Simulation summary

According to DFT (r2SCAN), rhombohedral WTiC₂ in No. 166 has an interband ε2 (0.5 eV) of 73, an interband ε2 (0.75 eV) of 71, an interband ε2 (1 eV) of 45, an interband ε2 (1.25 eV) of 21, an interband ε2 (1.5 eV) of 16 and an interband ε2 (2 eV) of 11. According to DFT (r2SCAN), monoclinic Pt₂Pd₅Ti₅ in No. 12 has an interband ε2 (0.5 eV) of 85, an interband ε2 (0.75 eV) of 51, an interband ε2 (1 eV) of 37, an interband ε2 (1.25 eV) of 32, an interband ε2 (1.5 eV) of 29 and an interband ε2 (2 eV) of 23. According to DFT (r2SCAN), Hf4MnZn3 in P4/mmm has an interband ε2 (3 eV) of 19 and an interband ε2 (5 eV) of 9.4. According to DFT (r2SCAN), orthorhombic AlZn₂La in No. 38 has an interband ε2 (3 eV) of 13 and an interband ε2 (5 eV) of 6.8. According to r2SCAN+rVV10, Lu5Au2Te2 in Cmce has an interband ε2 (0.5 eV) of 23, an interband ε2 (0.75 eV) of 19, an interband ε2 (1 eV) of 24, an interband ε2 (1.25 eV) of 26, an interband ε2 (1.5 eV) of 21 and an interband ε2 (2 eV) of 14. According to DFT (r2SCAN), Cu2Au8Zn3 in Cmmm has an interband ε2 (3 eV) of 5.7 and an interband ε2 (5 eV) of 4.2. According to DFT (r2SCAN), Ca2Rh3Sb in R-3m has an interband ε2 (3 eV) of 7.7 and an interband ε2 (5 eV) of 7.9. According to DFT (r2SCAN), monoclinic GaPt₂Y₂ in No. 15 has an interband ε2 (3 eV) of 8.4 and an interband ε2 (5 eV) of 8.3. According to DFT (r2SCAN), orthorhombic CoZrSi₂ in No. 71 has an interband ε2 (3 eV) of 19 and an interband ε2 (5 eV) of 13. At the DFT (r2SCAN) level, hexagonal AlAuTi₄C₂ in No. 187 shows an interband ε2 (0.5 eV) of 43, an interband ε2 (0.75 eV) of 44, an interband ε2 (1 eV) of 45, an interband ε2 (1.25 eV) of 24, an interband ε2 (1.5 eV) of 23 and an interband ε2 (2 eV) of 15. According to DFT (r2SCAN), tetragonal Pd₆VHf in No. 123 has an interband ε2 (3 eV) of 21 and an interband ε2 (5 eV) of 7.0. At the DFT (r2SCAN) level, tetragonal Al₇CuCa₂ in No. 115 shows an interband ε2 (3 eV) of 18 and an interband ε2 (5 eV) of 4.5.